Computed values

| crystal | symmetry | method | result |
|---|---|---|---|
| SnCaSr₂N | P4/mmm | r2SCAN+rVV10 | shortest Ca–N bond length 2.40 angstrom; shortest Sr–N bond length 2.63 angstrom; shortest Sr–Sn bond length 3.56 angstrom |
| PuPb₂AgO₆ | R3 | r²SCAN | shortest Pu–O bond length 2.02 angstrom; shortest Ag–O bond length 2.33 angstrom; shortest Pb–O bond length 2.52 angstrom |
| Ba₅P₂O₂ | Fmmm | r2SCAN+rVV10 | shortest Ba–O bond length 2.54 angstrom; shortest Ba–P bond length 3.16 angstrom |
| Al₂Pt₅Sc | I4/mmm | r²SCAN | shortest Pt–Al bond length 2.58 angstrom; shortest Sc–Pt bond length 2.85 angstrom |
| PuSrNaCl₆ | P3̄1c | r2SCAN+U | shortest Pu–Cl bond length 2.74 angstrom; shortest Na–Cl bond length 2.79 angstrom; shortest Sr–Cl bond length 2.92 angstrom |
| Cs4MnAs2Cl12 | R-3m | r2SCAN+U+rVV10 | shortest As–Cl bond length 2.32 angstrom; shortest Mn–Cl bond length 2.52 angstrom; shortest Cs–Cl bond length 3.54 angstrom |
| Ru₅Nb₂GeB₂ | P4/mbm | r²SCAN | shortest Ru–B bond length 2.17 angstrom; shortest Ru–Ge bond length 2.56 angstrom; shortest Nb–B bond length 2.62 angstrom |
| σ-AlTa₂ | - | r²SCAN | smallest tantalum–tantalum separation d_min 2.58 angstrom; smallest aluminum–aluminum separation d_min 2.68 angstrom |
| PbYH | P6̄m2 | r²SCAN | shortest Y–H bond length 2.13 angstrom; shortest Y–Pb bond length 3.34 angstrom |
| MoV₂BaO₈ | C2/m | r2SCAN+U | shortest V–O bond length 1.64 angstrom; shortest Mo–O bond length 1.98 angstrom; shortest Ba–O bond length 2.82 angstrom |
| CeV₃B₄O₁₂ | R32 | r2SCAN+U | shortest B–O bond length 1.37 angstrom; shortest V–O bond length 1.98 angstrom; shortest Ce–O bond length 2.43 angstrom |
| USnCl6 | P-31c | r2SCAN+U | shortest U–Cl bond length 2.64 angstrom; shortest Sn–Cl bond length 2.84 angstrom |
| Ag6AuSb | P4/mmm | r²SCAN | smallest silver–silver separation d_min 2.85 angstrom; shortest Ag–Au bond length 2.93 angstrom; shortest Ag–Sb bond length 2.93 angstrom |
| VAg₃S₄ | C2/c | r²SCAN | shortest V–S bond length 2.13 angstrom; shortest Ag–S bond length 2.42 angstrom |
| Fe₅NbTi₂B₂ | P4/mbm | r²SCAN | shortest Fe–B bond length 2.04 angstrom; shortest Nb–Fe bond length 2.48 angstrom; shortest Ti–B bond length 2.52 angstrom |
| AgIr₂Y₅ | I4/mcm | r²SCAN | shortest Y–Ir bond length 2.84 angstrom; shortest Y–Ag bond length 3.28 angstrom |
| Y₂Ga₃Al₃B₈O₂₄ | P1 | r²SCAN | shortest B–O bond length 1.36 angstrom; shortest Al–O bond length 1.87 angstrom; shortest Ga–O bond length 1.91 angstrom; shortest Y–O bond length 2.30 angstrom |
| CeMgInBr6 | P-31c | r2SCAN+U | shortest Mg–Br bond length 2.70 angstrom; shortest Ce–Br bond length 2.93 angstrom; shortest In–Br bond length 3.30 angstrom |
| CaMg5Ga2 | Immm | r²SCAN | shortest Mg–Ga bond length 2.73 angstrom; shortest Ca–Ga bond length 3.22 angstrom |
| NbTaAg₂O₆ | P2₁2₁2 | r²SCAN | shortest Nb–O bond length 1.91 angstrom; shortest Ta–O bond length 1.91 angstrom; shortest Ag–O bond length 2.42 angstrom |
| GaIn₂La₉ | P4/mmm | r²SCAN | shortest La–Ga bond length 3.49 angstrom; smallest lanthanum–lanthanum separation d_min 3.49 angstrom; shortest La–In bond length 3.56 angstrom |
| Zn₃SrSb₃ | R3̄ | r2SCAN+rVV10 | shortest Zn–Sb bond length 2.68 angstrom; shortest Sr–Sb bond length 3.31 angstrom |
| PdBaH₄ | Cmcm | r²SCAN | shortest Pd–H bond length 1.70 angstrom; shortest Ba–H bond length 2.64 angstrom |
| GaScBa₂S₅ | Cmc2₁ | r2SCAN+rVV10 | shortest Ga–S bond length 2.22 angstrom; shortest Sc–S bond length 2.45 angstrom; shortest Ba–S bond length 3.09 angstrom |
| Ir₃Rh₃Hf₂ | Pmmm | r²SCAN | shortest Hf–Rh bond length 2.77 angstrom; smallest iridium–iridium separation d_min 2.77 angstrom; shortest Rh–Ir bond length 2.78 angstrom |
| Pt₂MnMg | I4/mmm | r²SCAN | shortest Mg–Pt bond length 2.72 angstrom; shortest Mn–Pt bond length 2.72 angstrom |
| GaPt₄Ti₅ | P4/mmm | r²SCAN | shortest Ti–Pt bond length 2.77 angstrom; smallest gallium–gallium separation d_min 2.82 angstrom |
| Al₂Pd₈Ti | Immm | r²SCAN | shortest Pd–Al bond length 2.53 angstrom; shortest Ti–Pd bond length 2.64 angstrom |
| Pd₂Ni₅Co | Immm | r²SCAN | shortest Co–Ni bond length 2.43 angstrom; smallest nickel–nickel separation d_min 2.44 angstrom; smallest palladium–palladium separation d_min 2.57 angstrom |
| CoMnTi | Imma | r²SCAN | smallest cobalt–cobalt separation d_min 2.40 angstrom; shortest Mn–Co bond length 2.41 angstrom; shortest Ti–Co bond length 2.71 angstrom |
| ThPbTe₃ | P2₁/m | r2SCAN+rVV10 | shortest Pb–Te bond length 3.10 angstrom; shortest Th–Te bond length 3.18 angstrom |
| YbF2 | P42/mnm | r²SCAN | shortest Yb–F bond length 2.29 angstrom |